Calculated properties

Crystal; Symmetry; Theory; Average bond length from Ru to its 6 closest atoms [Å]; Average bond length from Fe to its 6 closest atoms [Å]
FeRu3P4; C2; PBEsol; 2.399; 2.331